optB88-vdW//rev-vdW-DF2 gives the SiCl3OH adsorbate on a Mo/Si-terminated (110) slab of tetragonal MoSi2 (remark: the same calculation in rev-vdW-DF2 missed its lab check) an adsorption energy (negative if bound) of -1.76 eV and a formation energy (against H2O(g), SiH4(g), HCl(g) and H2(g)) of -5.16 eV.
r²SCAN+rVV10 gives atomic O adsorbed on fluorinated anatase TiO2(001), with 4.7 terminal F per nm² (0.78/nm² coverage) (remark: not checked against measurements; the real surface's reconstruction is left out) an adsorption energy (negative if bound) of -2.03 eV and an adsorption energy (against half a free O2 molecule) of 0.80 eV.
RPA@PBEsol//r²SCAN+rVV10 gives TiCl4(ads) on surface-fluorinated wurtzite-structure ZnO(10-10) with 11.9 F per 100 Å² (adsorbed without dissociation, 0.75/nm²) (remark: not checked against measurements; partly dissociated, with a bond stretched by over 18%; the surface is metastable, as it has a lower form; at best metastable, as a reacted form is lower in r2SCAN+rVV10; a bond of the surface opens) an adsorption energy (negative if bound) of -1.18 eV.
rev-vdW-DF2 predicts that C2H2 adsorbed on bare NiAl(110) (coverage 1.08 per nm², intact) (remark: the same calculation in r2SCAN+rVV10 missed its lab check) has an adsorption energy (negative if bound) of -2.15 eV.
optB88-vdW//rev-vdW-DF2 predicts that N2 adsorbed on Mo(110) (remark: the same calculation in rev-vdW-DF2 missed its lab check) has an adsorption energy (negative if bound) of -1.50 eV and a formation energy (against NH3(g) and H2(g)) of 0.05 eV.
rev-vdW-DF2 gives AlF3 on the mixed aluminum/cobalt-terminated CoAl (110) surface (remark: this method missed its lab check) an adsorption energy (negative if bound) of -1.86 eV and a formation energy (against Al(s), HF(g) and H2(g)) of -5.58 eV.
HSE06-D3//r²SCAN+rVV10 gives MoCl5 adsorbed on bare monoclinic ZrO2(-111) (coverage 0.75 per nm², intact) (remark: not checked against measurements; at best metastable, as a reacted form is lower in r2SCAN+rVV10) an adsorption energy (negative if bound) of -3.82 eV.
rev-vdW-DF2//r²SCAN+rVV10 predicts that NH2 precursor or reactant on an unpassivated β-Si3N4(0001) surface (adsorbed without dissociation, 0.67/nm²) (remark: not checked against measurements; the surface is metastable, as it has a lower form) has an adsorption energy (negative if bound) of -3.41 eV.